Compound & Space group & Case & Theory & Remark & Surface formation energy [J/m^2] \\
\hline
rhombohedral Ca₃PdCu & No. 146 & (022̄1) slab & r2SCAN & - & 0.73 \\
tetragonal Ni₅Zn₂Si & No. 139 & (116) slab, spin-restricted & r2SCAN & - & 1.88 \\
Cu8In7CrSe8S8 & C2 & (100) surface & r2SCAN & - & 0.47 \\
rhombohedral Zr₃O₂ & No. 167 & (101̄1) slab & r2SCAN & - & 1.77 \\
monoclinic BiIn₂GaS₆ & No. 11 & (201̄) slab & r2SCAN+rVV10 & - & 0.36 \\
orthorhombic ordered Sn₀.₅Ge₀.₅O₂ & No. 65 & (010) slab & r2SCAN & - & 1.35 \\
hexagonal Zr₃C₂Bi & No. 194 & (0001) slab & r2SCAN & - & 0.94 \\
cubic V₆CoPd & No. 200 & (201) slab & r2SCAN & - & 2.67 \\
NbMoS4 & P-6m2 & (0001) surface & rev-vdW-DF2 & - & 0.20 \\
orthorhombic barium metavanadate & No. 21 & (110) slab & r2SCAN & perhaps lowered by a distortion & 0.61 \\
Rh7In3 & P21/m & (10-2) surface & r2SCAN & - & 1.49 \\
Fe3Ni3Pt2 & Pmmm & (111) surface & r2SCAN & - & 2.25 \\
monoclinic K₂Sn₂S₃ & No. 14 & (010) slab & r2SCAN+rVV10 & - & 0.32 \\
α-PbO2-type germanium(IV) oxide & - & (110) slab & r2SCAN & - & 1.44 \\
tetragonal SrCu₉Si₄ & No. 140 & (103) slab & r2SCAN & - & 1.48 \\
NdMoBO6 & P21/c & (100) surface & r2SCAN & - & 0.58 \\